Sb₂STe₂ (No. 166), 2D sheet, thickness 1 layer; HSE06+D3; effective mass of electrons: 0.11 mₑ
CsRbOsO4 (I-4); r2SCAN; effective mass of electrons: 3.40 mₑ
Sc2NbVO8 (Amm2); PBEsol (remark: doubtful); effective mass of electrons: 1.34 mₑ
V₂CdBr₆ (No. 12); r²SCAN+D3(BJ) (remark: not the ground state); effective mass of electrons: 0.45 mₑ